Simulation summary

Task: estimate the PBEsol (partly with r2SCAN force constants) + T-matrix and Boltzmann transport result for an aluminum atom occupying a carbon lattice site in 3C-carborundum [F-43m, cubic] (Q = +3 e, N_unpaired = 2, Al shifted off the lattice site (quasi-interstitial with adjacent vacancy), free-carrier scattering omitted, N_defect = 1 x 10^20 cm^-3) (remark: the same calculation in r2SCAN missed its lab check on dopants that give free carriers; the defect's scattering is probably a little low; leaves out scattering by the defect's spin or reorientation; from a small supercell, whose images affect the defect strongly).
Answer: average inverse relaxation time for phonon-defect scattering at 2 THz 1.5 ns⁻¹, average inverse relaxation time for phonon-defect scattering at 3 THz 13 ns⁻¹, average inverse relaxation time for phonon-defect scattering at 4 THz 150 ns⁻¹, average inverse relaxation time for phonon-defect scattering at 6 THz 230 ns⁻¹, average inverse relaxation time for phonon-defect scattering at 8 THz 190 ns⁻¹ and average inverse relaxation time for phonon-defect scattering at 12 THz 200 ns⁻¹

Task: estimate the HSE06 (partly with r2SCAN force constants) + T-matrix and Boltzmann transport result for an arsenic atom occupying a germanium lattice site in argutite (germanium oxide) (charge state +1, free-carrier scattering neglected, defect concentration 1 × 10²⁰ cm⁻³) (remark: the same calculation in r2SCAN missed its lab check on dopants that give free carriers; the defect's scattering is probably a little low; the change in the bonds probably reaches beyond the atoms calculated).
Answer: average inverse relaxation time for phonon-defect scattering at 1.5 THz 0.036 ns⁻¹, average inverse relaxation time for phonon-defect scattering at 2 THz 0.12 ns⁻¹, average inverse relaxation time for phonon-defect scattering at 3 THz 0.79 ns⁻¹, average inverse relaxation time for phonon-defect scattering at 4 THz 3.6 ns⁻¹, average inverse relaxation time for phonon-defect scattering at 6 THz 19 ns⁻¹ and average inverse relaxation time for phonon-defect scattering at 8 THz 25 ns⁻¹

Q: What does PBEsol (partly with r2SCAN force constants) + T-matrix and Boltzmann transport give for a substitutional gallium impurity in elemental silicon (charge state -1, free-carrier scattering neglected, defect concentration 1 × 10²⁰ cm⁻³) (remark: the same calculation in r2SCAN missed its lab check on dopants that give free carriers)?
A: The average inverse relaxation time for phonon-defect scattering at 1 THz is 0.099 ns⁻¹, the average inverse relaxation time for phonon-defect scattering at 1.5 THz is 0.71 ns⁻¹, the average inverse relaxation time for phonon-defect scattering at 2 THz is 4.4 ns⁻¹, the average inverse relaxation time for phonon-defect scattering at 3 THz is 160 ns⁻¹, the average inverse relaxation time for phonon-defect scattering at 4 THz is 65 ns⁻¹ and the average inverse relaxation time for phonon-defect scattering at 6 THz is 57 ns⁻¹.

Q: What does r2SCAN + T-matrix and Boltzmann transport give for interstitial Fe in BN [F-43m] (charge +2, no free-carrier scattering, 1e20 defects/cm³) (remark: this method missed its lab check on dopants that give free carriers; the defect's scattering is probably a little low; rough, as a distortion around the defect is nearly unstable)?
A: The average inverse relaxation time for phonon-defect scattering at 3 THz is 14 ns⁻¹, the average inverse relaxation time for phonon-defect scattering at 4 THz is 190 ns⁻¹, the average inverse relaxation time for phonon-defect scattering at 6 THz is 210 ns⁻¹, the average inverse relaxation time for phonon-defect scattering at 8 THz is 280 ns⁻¹, the average inverse relaxation time for phonon-defect scattering at 12 THz is 250 ns⁻¹ and the average inverse relaxation time for phonon-defect scattering at 16 THz is 200 ns⁻¹.

Task: estimate the HSE06 (partly with r2SCAN force constants) + T-matrix and Boltzmann transport result for a substitutional gadolinium impurity in cubic diamond (carbon) (charge state -1, free-carrier scattering neglected, defect concentration 1 × 10²⁰ cm⁻³) (remark: the same calculation in r2SCAN missed its lab check on dopants that give free carriers; from a small supercell, whose images affect the defect strongly).
Answer: average inverse relaxation time for phonon-defect scattering at 4 THz 66 ns⁻¹, average inverse relaxation time for phonon-defect scattering at 6 THz 25 ns⁻¹, average inverse relaxation time for phonon-defect scattering at 8 THz 34 ns⁻¹, average inverse relaxation time for phonon-defect scattering at 12 THz 87 ns⁻¹, average inverse relaxation time for phonon-defect scattering at 16 THz 170 ns⁻¹ and average inverse relaxation time for phonon-defect scattering at 24 THz 140 ns⁻¹

Q: What does r2SCAN + T-matrix and Boltzmann transport give for interstitial Li in beta-Si3N4 [P63/m] (charge +1, no free-carrier scattering, 1e20 defects/cm³) (remark: this method missed its lab check on dopants that give free carriers; the defect's scattering is probably a little low; this method makes the pure crystal's conductivity far too high; rough, as an atom is too loosely held to be harmonic)?
A: The average inverse relaxation time for phonon-defect scattering at 2 THz is 0.12 ns⁻¹, the average inverse relaxation time for phonon-defect scattering at 3 THz is 26 ns⁻¹, the average inverse relaxation time for phonon-defect scattering at 4 THz is 2.7 ns⁻¹, the average inverse relaxation time for phonon-defect scattering at 6 THz is 5.6 ns⁻¹, the average inverse relaxation time for phonon-defect scattering at 8 THz is 54 ns⁻¹ and the average inverse relaxation time for phonon-defect scattering at 12 THz is 9.3 ns⁻¹.

Task: estimate the PBEsol (partly with r2SCAN force constants) + T-matrix and Boltzmann transport result for a nitrogen atom occupying an oxygen lattice site in bixbyite indium sesquioxide [Ia-3, cubic] (uncharged, spin moment 1 μB per defect, 1e20 defects per cm³) (remark: the same calculation in r2SCAN missed its lab check; leaves out scattering by the defect's spin or reorientation).
Answer: average inverse relaxation time for phonon-defect scattering at 0.5 THz 0.025 ns⁻¹, average inverse relaxation time for phonon-defect scattering at 1 THz 0.43 ns⁻¹, average inverse relaxation time for phonon-defect scattering at 1.5 THz 2.5 ns⁻¹, average inverse relaxation time for phonon-defect scattering at 2 THz 9.7 ns⁻¹, average inverse relaxation time for phonon-defect scattering at 3 THz 19 ns⁻¹ and average inverse relaxation time for phonon-defect scattering at 4 THz 17 ns⁻¹

Q: What does HSE06 (partly with r2SCAN force constants) + T-matrix and Boltzmann transport give for a selenium atom occupying an arsenic lattice site in gallium monoarsenide (charge state +1, free-carrier scattering neglected, defect concentration 1 × 10²⁰ cm⁻³) (remark: the same calculation in r2SCAN missed its lab check on dopants that give free carriers; the defect's scattering is probably a little low)?
A: The average inverse relaxation time for phonon-defect scattering at 0.5 THz is 0.0023 ns⁻¹, the average inverse relaxation time for phonon-defect scattering at 1 THz is 0.051 ns⁻¹, the average inverse relaxation time for phonon-defect scattering at 1.5 THz is 0.57 ns⁻¹, the average inverse relaxation time for phonon-defect scattering at 2 THz is 4.5 ns⁻¹, the average inverse relaxation time for phonon-defect scattering at 3 THz is 6.5 ns⁻¹ and the average inverse relaxation time for phonon-defect scattering at 4 THz is 4.8 ns⁻¹.

Task: estimate the PBEsol (partly with r2SCAN force constants) + T-matrix and Boltzmann transport result for a phosphorus atom occupying a zinc lattice site in zinc monoxide (charge state +3, free-carrier scattering neglected, defect concentration 1 × 10²⁰ cm⁻³) (remark: the same calculation in r2SCAN missed its lab check on dopants that give free carriers; the defect's scattering is probably a little low).
Answer: average inverse relaxation time for phonon-defect scattering at 1.5 THz 10 ns⁻¹, average inverse relaxation time for phonon-defect scattering at 2 THz 160 ns⁻¹, average inverse relaxation time for phonon-defect scattering at 3 THz 130 ns⁻¹ and average inverse relaxation time for phonon-defect scattering at 4 THz 120 ns⁻¹

Task: estimate the HSE06 (partly with r2SCAN force constants) + T-matrix and Boltzmann transport result for a carbon atom occupying a gallium lattice site in gallium monophosphide (off-centre C configuration, q = -1, n_def = 1 × 10^20 cm^-3, phonon–electron scattering omitted) (remark: the same calculation in r2SCAN missed its lab check on dopants that give free carriers; the defect's scattering is probably a little low; from a small supercell, whose images affect the defect strongly).
Answer: average inverse relaxation time for phonon-defect scattering at 0.5 THz 0.020 ns⁻¹, average inverse relaxation time for phonon-defect scattering at 1 THz 0.37 ns⁻¹, average inverse relaxation time for phonon-defect scattering at 1.5 THz 2.7 ns⁻¹, average inverse relaxation time for phonon-defect scattering at 2 THz 17 ns⁻¹ and average inverse relaxation time for phonon-defect scattering at 3 THz 60 ns⁻¹

Task: estimate the HSE06 (partly with r2SCAN force constants) + T-matrix and Boltzmann transport result for fluorine at an interstitial site in germanium (charge state -1, free-carrier scattering neglected, defect concentration 1 × 10²⁰ cm⁻³) (remark: the same calculation in r2SCAN missed its lab check on dopants that give free carriers).
Answer: average inverse relaxation time for phonon-defect scattering at 0.5 THz 0.0058 ns⁻¹, average inverse relaxation time for phonon-defect scattering at 1 THz 0.12 ns⁻¹, average inverse relaxation time for phonon-defect scattering at 1.5 THz 1.3 ns⁻¹, average inverse relaxation time for phonon-defect scattering at 2 THz 51 ns⁻¹, average inverse relaxation time for phonon-defect scattering at 3 THz 27 ns⁻¹ and average inverse relaxation time for phonon-defect scattering at 4 THz 8.7 ns⁻¹

Task: estimate the r2SCAN + T-matrix and Boltzmann transport result for a scandium atom occupying a gallium lattice site in β-gallia [C2/m, monoclinic] (octahedral Ga position, charge q = 0, defect density 1e20 cm⁻³) (remark: this method missed its lab check; the longest shear waves are probably too slow).
Answer: average inverse relaxation time for phonon-defect scattering at 1 THz 0.051 ns⁻¹

Task: estimate the r2SCAN + T-matrix and Boltzmann transport result for a tin atom occupying an aluminum lattice site in aluminium nitride (charge state -1, free-carrier scattering neglected, defect concentration 1 × 10²⁰ cm⁻³) (remark: this method missed its lab check on dopants that give free carriers; the defect's scattering is probably a little low).
Answer: average inverse relaxation time for phonon-defect scattering at 2 THz 48 ns⁻¹, average inverse relaxation time for phonon-defect scattering at 3 THz 110 ns⁻¹, average inverse relaxation time for phonon-defect scattering at 4 THz 190 ns⁻¹, average inverse relaxation time for phonon-defect scattering at 6 THz 120 ns⁻¹, average inverse relaxation time for phonon-defect scattering at 8 THz 130 ns⁻¹ and average inverse relaxation time for phonon-defect scattering at 12 THz 150 ns⁻¹

Q: What does HSE06 (partly with r2SCAN force constants) + T-matrix and Boltzmann transport give for interstitial Zn in zinc-blende AlAs [F-43m] (charge +2, no free-carrier scattering, 1e20 defects/cm³) (remark: the same calculation in r2SCAN missed its lab check on dopants that give free carriers; the defect's scattering is probably a little low)?
A: The average inverse relaxation time for phonon-defect scattering at 0.5 THz is 0.015 ns⁻¹, the average inverse relaxation time for phonon-defect scattering at 1 THz is 0.34 ns⁻¹, the average inverse relaxation time for phonon-defect scattering at 1.5 THz is 3.1 ns⁻¹, the average inverse relaxation time for phonon-defect scattering at 2 THz is 31 ns⁻¹, the average inverse relaxation time for phonon-defect scattering at 3 THz is 80 ns⁻¹ and the average inverse relaxation time for phonon-defect scattering at 4 THz is 79 ns⁻¹.

Q: What does PBEsol (partly with r2SCAN force constants) + T-matrix and Boltzmann transport give for S on O's site in MgO [Fm-3m] (neutral, 1e20 defects/cm³) (remark: the same calculation in r2SCAN missed its lab check)?
A: The average inverse relaxation time for phonon-defect scattering at 2 THz is 0.15 ns⁻¹, the average inverse relaxation time for phonon-defect scattering at 3 THz is 0.97 ns⁻¹, the average inverse relaxation time for phonon-defect scattering at 4 THz is 4.3 ns⁻¹, the average inverse relaxation time for phonon-defect scattering at 6 THz is 80 ns⁻¹, the average inverse relaxation time for phonon-defect scattering at 8 THz is 170 ns⁻¹ and the average inverse relaxation time for phonon-defect scattering at 12 THz is 190 ns⁻¹.

Task: estimate the r2SCAN + T-matrix and Boltzmann transport result for a cobalt atom occupying an aluminum lattice site in alpha-aluminium oxide (defect conc. 1E20/cm3, q = -1, 3 unpaired e⁻, excl. free-carrier scattering) (remark: this method missed its lab check on dopants that give free carriers; the defect's scattering is probably a little low; leaves out scattering by the defect's spin or reorientation).
Answer: average inverse relaxation time for phonon-defect scattering at 2 THz 0.26 ns⁻¹, average inverse relaxation time for phonon-defect scattering at 3 THz 1.8 ns⁻¹, average inverse relaxation time for phonon-defect scattering at 4 THz 10 ns⁻¹, average inverse relaxation time for phonon-defect scattering at 6 THz 140 ns⁻¹, average inverse relaxation time for phonon-defect scattering at 8 THz 99 ns⁻¹ and average inverse relaxation time for phonon-defect scattering at 12 THz 110 ns⁻¹

Task: estimate the PBEsol (partly with r2SCAN force constants) + T-matrix and Boltzmann transport result for a copper atom occupying an indium lattice site in indium monophosphide (charge state -2, free-carrier scattering neglected, defect concentration 1 × 10²⁰ cm⁻³) (remark: the same calculation in r2SCAN missed its lab check on dopants that give free carriers; the defect's scattering is probably a little low; the change in the bonds probably reaches beyond the atoms calculated).
Answer: average inverse relaxation time for phonon-defect scattering at 0.5 THz 0.023 ns⁻¹, average inverse relaxation time for phonon-defect scattering at 1 THz 0.60 ns⁻¹, average inverse relaxation time for phonon-defect scattering at 1.5 THz 8.0 ns⁻¹, average inverse relaxation time for phonon-defect scattering at 2 THz 50 ns⁻¹ and average inverse relaxation time for phonon-defect scattering at 3 THz 5.5 ns⁻¹

Q: What does HSE06 (partly with r2SCAN force constants) + T-matrix and Boltzmann transport give for a phosphorus atom occupying an indium lattice site in indium mononitride (charge state +2, free-carrier scattering neglected, defect concentration 1 × 10²⁰ cm⁻³) (remark: the same calculation in r2SCAN missed its lab check on dopants that give free carriers; the defect's scattering is probably a little low)?
A: The average inverse relaxation time for phonon-defect scattering at 0.5 THz is 0.014 ns⁻¹, the average inverse relaxation time for phonon-defect scattering at 1 THz is 0.23 ns⁻¹, the average inverse relaxation time for phonon-defect scattering at 1.5 THz is 1.4 ns⁻¹, the average inverse relaxation time for phonon-defect scattering at 2 THz is 6.1 ns⁻¹, the average inverse relaxation time for phonon-defect scattering at 3 THz is 64 ns⁻¹ and the average inverse relaxation time for phonon-defect scattering at 4 THz is 86 ns⁻¹.

Task: estimate the HSE06 (partly with r2SCAN force constants) + T-matrix and Boltzmann transport result for a tin atom occupying a zinc lattice site in IGZO [R3m, rhombohedral] (ordered structure, +2 charge state, defect concentration 1×10²⁰ cm⁻³, electron-phonon scattering neglected) (remark: the same calculation in r2SCAN missed its lab check on dopants that give free carriers; the defect's scattering is probably a little low; the real, disordered material conducts heat much less well).
Answer: average inverse relaxation time for phonon-defect scattering at 0.5 THz 0.016 ns⁻¹, average inverse relaxation time for phonon-defect scattering at 1 THz 0.25 ns⁻¹, average inverse relaxation time for phonon-defect scattering at 1.5 THz 1.5 ns⁻¹, average inverse relaxation time for phonon-defect scattering at 2 THz 8.4 ns⁻¹, average inverse relaxation time for phonon-defect scattering at 3 THz 49 ns⁻¹ and average inverse relaxation time for phonon-defect scattering at 4 THz 38 ns⁻¹

Q: What does PBEsol (partly with r2SCAN force constants) + T-matrix and Boltzmann transport give for a sodium atom occupying an aluminum lattice site in zincblende aluminum monophosphide [F-43m, cubic] (charge state -2, free-carrier scattering neglected, defect concentration 1 × 10²⁰ cm⁻³) (remark: the same calculation in r2SCAN missed its lab check on dopants that give free carriers; the defect's scattering is probably a little low)?
A: The average inverse relaxation time for phonon-defect scattering at 1 THz is 0.49 ns⁻¹, the average inverse relaxation time for phonon-defect scattering at 1.5 THz is 4.4 ns⁻¹, the average inverse relaxation time for phonon-defect scattering at 2 THz is 230 ns⁻¹, the average inverse relaxation time for phonon-defect scattering at 3 THz is 100 ns⁻¹, the average inverse relaxation time for phonon-defect scattering at 4 THz is 99 ns⁻¹ and the average inverse relaxation time for phonon-defect scattering at 6 THz is 82 ns⁻¹.

Task: estimate the PBEsol (partly with r2SCAN force constants) + T-matrix and Boltzmann transport result for a platinum atom occupying a germanium lattice site in zincblende Ge0.5Si0.5 (ordered cell, neutral defect density 1e20 cm⁻³) (remark: the same calculation in r2SCAN missed its lab check; rough, as its electronic state depends on the k-points; the real, disordered material conducts heat much less well; rough, as an atom is too loosely held to be harmonic; the force constants are rough).
Answer: average inverse relaxation time for phonon-defect scattering at 0.5 THz 35 ns⁻¹, average inverse relaxation time for phonon-defect scattering at 1 THz 57 ns⁻¹, average inverse relaxation time for phonon-defect scattering at 1.5 THz 33 ns⁻¹, average inverse relaxation time for phonon-defect scattering at 2 THz 110 ns⁻¹, average inverse relaxation time for phonon-defect scattering at 3 THz 90 ns⁻¹ and average inverse relaxation time for phonon-defect scattering at 4 THz 69 ns⁻¹

Q: What does r2SCAN + T-matrix and Boltzmann transport give for Ba on Ga's site in wurtzite GaN [P63mc] (charge -1, no free-carrier scattering, 1e20 defects/cm³) (remark: this method missed its lab check on dopants that give free carriers; the defect's scattering is probably a little low)?
A: The average inverse relaxation time for phonon-defect scattering at 1 THz is 0.50 ns⁻¹, the average inverse relaxation time for phonon-defect scattering at 1.5 THz is 4.9 ns⁻¹, the average inverse relaxation time for phonon-defect scattering at 2 THz is 93 ns⁻¹, the average inverse relaxation time for phonon-defect scattering at 3 THz is 86 ns⁻¹, the average inverse relaxation time for phonon-defect scattering at 4 THz is 74 ns⁻¹ and the average inverse relaxation time for phonon-defect scattering at 6 THz is 63 ns⁻¹.

Q: What does PBEsol (partly with r2SCAN force constants) + T-matrix and Boltzmann transport give for B on Sb's site in zinc-blende GaSb [F-43m] (charge -2, no free-carrier scattering, 1e20 defects/cm³) (remark: the same calculation in r2SCAN missed its lab check on dopants that give free carriers; the defect's scattering is probably a little low; the host's gap nearly or wholly closes in this functional)?
A: The average inverse relaxation time for phonon-defect scattering at 0.5 THz is 0.076 ns⁻¹, the average inverse relaxation time for phonon-defect scattering at 1 THz is 1.7 ns⁻¹, the average inverse relaxation time for phonon-defect scattering at 1.5 THz is 29 ns⁻¹, the average inverse relaxation time for phonon-defect scattering at 2 THz is 67 ns⁻¹ and the average inverse relaxation time for phonon-defect scattering at 3 THz is 43 ns⁻¹.

Task: estimate the r2SCAN + T-matrix and Boltzmann transport result for As on Zr's site in monoclinic ZrO2 [P21/c] (charge -1, no free-carrier scattering, 1e20 defects/cm³) (remark: this method missed its lab check on dopants that give free carriers; the defect's scattering is probably a little low; the host's anharmonic force constants fit less well than usual).
Answer: average inverse relaxation time for phonon-defect scattering at 1.5 THz 0.95 ns⁻¹, average inverse relaxation time for phonon-defect scattering at 2 THz 3.3 ns⁻¹, average inverse relaxation time for phonon-defect scattering at 3 THz 26 ns⁻¹, average inverse relaxation time for phonon-defect scattering at 4 THz 62 ns⁻¹, average inverse relaxation time for phonon-defect scattering at 6 THz 82 ns⁻¹ and average inverse relaxation time for phonon-defect scattering at 8 THz 110 ns⁻¹